| formula | case | functional | remark | initial-state ΔBE(Ga 1s) vs. the Ga mean in the defect-free film [eV] | initial-state chemical shift of the Ga 1s XPS binding energy from the same atom's defect-free value [eV] |
|---|---|---|---|---|---|
| amorphous In-Ga-Zn oxide (In:Ga:Zn = 1:4:1) | Ga atom (bonded to 5 O; 2.45 Å from the defect) at interstitial H (charge -1; as H on metal; nearest metals Ga at 1.6 Å, Ga at 2.5 Å, In at 2.7 Å, Ga at 2.9 Å and Ga at 3.4 Å) | DFT-r2SCAN | not checked against measurements; a learned potential made the glass; usually not the lowest form at this charge; without the cell's charged background, about 0.2 eV higher per unit of positive charge; with the core hole its sign may differ | -0.05 | -0.24 |
| amorphous form of Ga2O3 | Ga atom (neighbours O at 1.89, 1.92, 1.98, 2.00 and 2.01 Å; nearest metal Ga at 2.93 Å; 3.21 Å from the defect) at interstitial H (charge +1; as a hydroxyl; nearest metals Ga at 2.4 Å, Ga at 2.5 Å, Ga at 2.6 Å, Ga at 2.7 Å and Ga at 3.2 Å) | DFT-r2SCAN | not checked against measurements; a learned potential made the glass; without the cell's charged background, about 0.2 eV higher per unit of positive charge; with the core hole its sign may differ | 0.24 | 0.32 |
| amorphous InGaZnO4 | Ga atom (bonded to 4 O; 3.23 Å from the defect) at interstitial H (charge -1; as H on metal; nearest metals In at 1.9 Å, In at 2.0 Å, Ga at 3.2 Å, Ga at 3.3 Å and Ga at 3.4 Å) | DFT-r2SCAN | not checked against measurements; a learned potential made the glass; usually not the lowest form at this charge; includes a lasting rearrangement of the glass; without the cell's charged background, about 0.2 eV higher per unit of positive charge; with the core hole its sign may differ | -0.04 | -0.06 |
| amorphous oxide with a metal composition of In:Ga:Zn = 1:3:2 | Ga atom (bonded to 4 O; 4.00 Å from the defect) at an O vacancy holding two H (charge 0; as two H on metals; the missing O was bonded to 2 Ga and 1 Zn; nearest metals Ga at 1.9 Å, Ga at 2.0 Å, Zn at 2.2 Å, Ga at 3.1 Å and Ga at 3.2 Å) | DFT-r2SCAN | not checked against measurements; a learned potential made the glass; with the core hole its sign may differ | 0.08 | -0.06 |
| amorphous oxide with a metal composition of In:Ga:Zn = 1:2:1 | Ga atom (bonded to 4 O; 3.94 Å from the defect) at an O vacancy (charge +2; the missing O was bonded to 2 In and 1 Ga; nearest metals Ga at 2.0 Å, In at 2.0 Å, In at 2.9 Å, In at 3.4 Å and Ga at 3.5 Å) | DFT-r2SCAN | not checked against measurements; a learned potential made the glass; includes a lasting rearrangement of the glass; without the cell's charged background, about 0.2 eV higher per unit of positive charge; with the core hole its sign may differ | 0.19 | -0.06 |
| amorphous oxide with a metal composition of In:Ga:Zn = 4:2:3 | Ga atom (bonded to 4 O; 3.75 Å from the defect) at an O vacancy holding one H (charge -1; as H on metal; the missing O was bonded to 2 In and 2 Zn; nearest metals In at 2.1 Å, Zn at 2.2 Å, Zn at 2.3 Å, In at 2.4 Å and In at 2.8 Å) | DFT-r2SCAN | not checked against measurements; a learned potential made the glass; it may ionize in a larger cell; metals trap two of the electrons, and in HSE06 such forms are almost never as stable as charge +1; without the cell's charged background, about 0.2 eV higher per unit of positive charge; with the core hole its sign may differ | -0.16 | -0.06 |
| amorphous indium gallium oxide with an atomic In:Ga ratio of 1:1 | Ga atom (bonded to 4 O; 3.81 Å from the defect) at an O vacancy (charge +2; the missing O was bonded to 1 In and 2 Ga; nearest metals Ga at 1.9 Å, In at 2.5 Å, Ga at 2.7 Å, In at 3.4 Å and Ga at 3.5 Å) | DFT-r2SCAN | not checked against measurements; a learned potential made the glass; includes a lasting rearrangement of the glass; without the cell's charged background, about 0.2 eV higher per unit of positive charge; with the core hole its sign may differ | 0.06 | -0.11 |
| amorphous indium gallium oxide with an atomic In:Ga ratio of 1:5 | Ga atom (bonded to 4 O; 1.62 Å from the defect) at an O vacancy holding one H (charge -1; as H on metal; the missing O was bonded to 3 Ga; nearest metals Ga at 1.6 Å, In at 1.8 Å, Ga at 2.1 Å, Ga at 3.1 Å and Ga at 3.4 Å) | DFT-r2SCAN | not checked against measurements; a learned potential made the glass; metals trap two of the electrons, and in HSE06 such forms are almost never as stable as charge +1; without the cell's charged background, about 0.2 eV higher per unit of positive charge; with the core hole its sign may differ | -0.08 | 0.02 |